Computed values

compound	symmetry	case	theory	remark	surface formation energy [J/m²]
YScNi₂Zn	No. 44	(100)-oriented surface, film 10.3 angstroms in thickness	SOGGA	doubtful: it includes the strain energy of another functional's geometry	1.70
Ta2W3Mo4	P-3m1	(11-20) surface, 8.9 Å film	r2SCAN meta-GGA	-	3.20
Bi2InS4Cl	C2/m	(010) surface, 7.8 Å film	SevenNet-l3i5 (machine-learned potential)	-	0.21
Gd₂ZrO₅	No. 63	(001)-oriented surface, film 5.4 angstroms in thickness	r2SCAN meta-GGA	doubtful: it includes the strain energy of another functional's geometry	1.38
TlCl	No. 225	(001)-oriented surface, film 9.5 angstroms in thickness	MACE-MPA-0 (machine-learned potential)	-	0.11
SrPdSi	No. 198	(001)-oriented surface, film 9.7 angstroms in thickness	r2SCAN+rVV10	doubtful: it includes the strain energy of another functional's geometry	1.29
orthorhombic CsAgCl₂	-	(001)-oriented surface, film 8.3 angstroms in thickness	DFT-LDA	doubtful: it includes the strain energy of another functional's geometry	0.25
Ca₃MgAg₂	No. 123	(110)-oriented surface, film 10.3 angstroms in thickness	DFT (PBEsol)	-	0.63
ScZr₂Co	No. 62	(100)-oriented surface, film 12.3 angstroms in thickness	DFT-LDA	doubtful: it includes the strain energy of another functional's geometry	2.04
Ni₃Fe	No. 166	(112̄0)-oriented surface, film 6.2 angstroms in thickness	DFT (PBEsol)	-	2.69
CsF2	I4/mmm	(001) surface, 10.7 Å film	r2SCAN meta-GGA	-	0.20
Ba₂PN₃	No. 2	(001)-oriented surface, film 6.3 angstroms in thickness	DFT (PBEsol)	-	0.70
RuCoCu	No. 164	(101̄0)-oriented surface, film 6.7 angstroms in thickness	r2SCAN meta-GGA	doubtful: it includes the strain energy of another functional's geometry	2.30
InGa₂Al₂P₅	No. 8	(010)-oriented surface, film 7.8 angstroms in thickness	MACE-MPA-0 (machine-learned potential)	-	0.70
VAu₃	No. 194	(0001)-oriented surface, film 4.6 angstroms in thickness	r2SCAN meta-GGA	not the ground state	0.96
BaPt₄B₄	No. 87	(001)-oriented surface, film 3.5 angstroms in thickness	HISS	doubtful: it includes the strain energy of another functional's geometry	1.11